Cd3 Mg3 S4 Te2 in P3m1, neutral Cd vacancy (next to 3 S and 1 Te), 48-atom cell, from the pure elements | r²SCAN+D4 (remark: doubtful: it includes the strain energy of another functional's geometry) | E_f: 3.1 eV